Simulation summary

With DFT-r2SCAN, we obtain for Ni7InAs2 in I4/mmm a plasma energy ħω_p of 3.81 eV, a Fermi velocity v$_{F}$ (rms) of 3.59 ×10⁵ m/s, a bulk resistivity × electron mean free path of 14.7 ×10⁻¹⁶ Ω m², a min. plasma freq. of 3.70 eV, a largest intraband plasma frequency of 3.87 eV and a resistivity × MFP along the best axis of 13.7 ×10⁻¹⁶ Ω m².

Calculations on La2ZrTiIr2 in Ibam with DFT-r2SCAN yield a plasma energy ħω_p of 3.28 eV, a Fermi velocity v$_{F}$ (rms) of 3.00 ×10⁵ m/s, a bulk resistivity × electron mean free path of 15.0 ×10⁻¹⁶ Ω m², a min. plasma freq. of 2.95 eV, a largest intraband plasma frequency of 3.47 eV and a resistivity × MFP along the best axis of 13.4 ×10⁻¹⁶ Ω m².